W-Pt-Cu compound WPt5Cu2 [I4/mmm] by r2SCAN -> ρλ product along the least favorable axis 12.9 ×10⁻¹⁶ Ω m²